Simulation summary

[PBEsol] diamond cubic Si (Fd-3m), I on Si's site, charge +2, 1 unpaired electron (remark: from a small supercell, whose images affect the defect strongly): I-Si bond length (3 nearest Si atoms) = 2.77 Å, spring constant along the I–Si axis for each of the 3 nearest Si atoms = 1.1 eV/Å², d(I–Si) for the 4th nearest Si atom = 2.80 Å, I–Si stretching force constant for the 4th nearest Si atom = 1.6 eV/Å²
[HSE06 ΔSCF on r2SCAN geometries] monoclinic hafnium(IV) oxide (No. 14), Sn_Hf–Zr_Hf pair, charge -2, atom: Zr with 7 O at 1.98 to 2.28 Å, part of the defect (remark: such values missed their lab check, which had only other elements): Zr 3d BE shift referenced to the zirconium-on-hafnium defect with charge 0 = -0.90 eV
[HSE06 on r2SCAN geometries] a-InZnO (In:Zn = 2:1), O atom (bonded to 2 In and 2 Zn; 2.72 Å from the defect) at an O vacancy holding one H (charge -1; as H on metal; the missing O was bonded to 4 In; nearest metals In at 2.0 Å, In at 2.2 Å, In at 2.3 Å, In at 2.6 Å and Zn at 3.5 Å) (remark: such values missed their lab check; a learned potential made the glass; it may ionize in a larger cell; metals trap two of the electrons, and in HSE06 such forms are almost never as stable as charge +1): ¹⁷O quadrupolar coupling constant C_Q = 4.09 MHz
[ωB97M-V/SMD//B3LYP-D4] TS1 (AlCl₂(H₂O)-PH₂ + HF, Al–P cleavage, AlP cluster model, aq.), 3 further explicit waters, etchant at 1 mol/L, a path on which the metal first binds the new group; at this point: 3 H transfers: Al–P(leaving group) Wiberg bond index = 0.65, intrinsic atomic orbital partial charge on the central aluminum atom = 1.05 e, IAO partial charge of the leaving phosphorus atom = -0.12 e
[binary-encounter-Bethe (BEB) theory on G0W0 levels//ωB97X-D3(BJ)] gaseous AlH(NH2)2, name: diamidohydridoaluminium (remark: not checked against measurements): k_ion (Maxwellian electrons, k_BT = 2 eV) = 2.8e-16 m³/s, k_ion (Maxwellian electrons, k_BT = 3 eV) = 2.2e-15 m³/s, k_ion (Maxwellian electrons, k_BT = 5 eV) = 1.4e-14 m³/s, k_ion (Maxwellian electrons, k_BT = 10 eV) = 6.7e-14 m³/s
[r2SCAN] aluminium nitride, Zr_Al–Hᵢ pair, in the q = 0 charge state (remark: such values missed their lab check): initial-state ΔE_B(N 1s) w.r.t. perfect crystal (avg. of 2 atoms at r = 2.0 Å from defect center, lower-valued of 2 site types at this r) = -0.03 eV, initial-state ΔE_B(N 1s) w.r.t. perfect crystal (one atom at r = 2.0 Å from defect center, higher-valued of 2 site types at this r) = 0.20 eV, initial-state N 1s ΔBE referenced to the defect-free host (1 atom, distance to defect center 2.9 Å, algebraic minimum over 2 nonequivalent sites at that distance) = -0.38 eV, nitrogen 1s initial-state chemical shift in binding energy, referenced to the perfect lattice and averaged over the 2 atoms in the higher-valued of 2 distinct sets lying 2.9 Å from the centre of the defect = -0.14 eV, N 1s E_B(defective) − E_B(pristine) in the initial-state picture for an atom 3.1 Å from the defect centre = -0.05 eV, N 1s E_B(defective) − E_B(pristine) in the initial-state picture for an atom 3.4 Å from the defect centre = 0.49 eV
[DD-RSH-CAM] GaAl3P4 (P-43m), interstitial Ta, an ordered alloy: nearest-neighbor Ta-P distance (charge state +3) = 2.63 Å, nearest-neighbor Ta-Ga distance (charge state +2) = 2.61 Å, nearest-neighbor Ta-Ga distance (charge state +1) = 2.52 Å, nearest-neighbor Ta-Ga distance (charge state 0) = 2.51 Å, nearest-neighbor Ta-Ga distance (charge state -1) = 2.50 Å
[r2SCAN] cubic boron monoarsenide (No. 216), Si_B–Si_B pair, ground-state structure at each charge state q (remark: the pair may not be bound; not checked against measurements): (+/0) donor level above the valence band = 1.17 eV, pressure coefficient of the energy separation from the VBM up to the (+1/0) level = -7 meV/GPa, pressure coefficient of the (+1/0) transition level relative to the conduction band, as depth below the CBM = 0 meV/GPa
[r2SCAN] YAl3N4 (Cm), P on Al's site, an ordered alloy, on the 2a site with 4 N neighbours at a mean 1.96 Å (remark: a lower state may be missing; this charge state isn't settled): local magnetic moment on the P atom in charge state -3, within its PAW sphere = 0.28 μ_B
[optB88-vdW//rev-vdW-DF2] Ta(CH₃O)₄N* → Ta(CH₃O)₃N* + CH₃O* on the N-terminated ε-TaN(101̄1) surface (remark: the same calculation in rev-vdW-DF2 missed its lab check): forward activation barrier from the adsorbed reactant = 0.33 eV
[r2SCAN+rVV10] α-cristobalite SiO₂(101) slab bearing 4.9 single silanols (≡Si-OH) per square nanometer of surface, band of the twist of CH2 bonded to two C (mixed with the bend of CH bonded to two C and Ir; wag of CH2 bonded to two C; 5 modes per cell) at the reacting site after the step O-H* + Ir(EtCp)(cod) → O-Ir(cod)* + EtCpH (cod = 1,5-cyclooctadiene), 1.6 nm² supercell (remark: not checked against measurements; the product may have lower forms): surface-normal component of the infrared intensity per cell = 8.5 km/mol
[HSE06] V_O + 2 H near the a-HfO₂/a-SiO₂ interface, z = 2.0 Å into amorphous HfO₂, with z = 0 at interface 1 (remark: one site in one model; not checked against measurements): H binding energy, positive when bound, referenced to 2 separate H_i 3.8 Å into a-HfO₂, E_F at the CBM of a-HfO₂ = -3.25 eV
[r2SCAN+rVV10//rev-vdW-DF2] the reaction SiH2I2* → SiH2I* + I* on Si-terminated tetragonal MoSi2(112) precovered with 5.6 I per nm², 1.24 nm² cell (remark: the same calculation in rev-vdW-DF2 missed its lab check on clean surfaces' barriers; the barrier may be far too high, as the path may not begin at the reactant's lowest pose; the surface itself rearranges; the layer rearranges into a higher form than its reference, and a lower one may exist; the search may have missed a lower arrangement of the layer; it binds differently on the clean surface): TS energy shift, covered minus clean surface, gas-referenced = 1.28 eV
[HSE06] cassiterite (tin(IV) oxide), V_O defect, total magnetic moment 0 μB for q = +2 and 1 μB for q = +1: (2+/+) double donor level above the valence band = 2.42 eV, (2+/+) double donor level below the conduction band = 0.44 eV
[r2SCAN ΔSCF] MIM structure with a monoclinic ZrO₂(010) dielectric, TiN(001) electrodes and 5.5 × 10¹⁴ cm⁻² of excess O, Ti atom (bonded to 5 N at 2.07 to 2.16 Å; 2.2 Å from the defect's centre; 4.3 Å into the electrode from the electrode's other outer plane) at an N vacancy (4.3 Å into the electrode from the electrode's outer plane) in a stack (remark: atoms' shifts narrowly missed their lab check; one small model of the interface): Ti 2p core-level shift (CLS) referenced to the same atom in the defect-free cell = -0.26 eV
[r2SCAN] Cr at the Σ11 (113)[1-10] symmetric tilt grain boundary in bcc Mo, one solute atom per 0.99 nm² (remark: only its sign was checked against measurements): ΔW_sep per solute atom (Rice-Wang), solute at the most stable site of either fracture surface, negative for embrittlement = 0.09 eV, solute-induced change in work of separation, with the solute at its most stable site on either fracture surface = 0.01 J m-2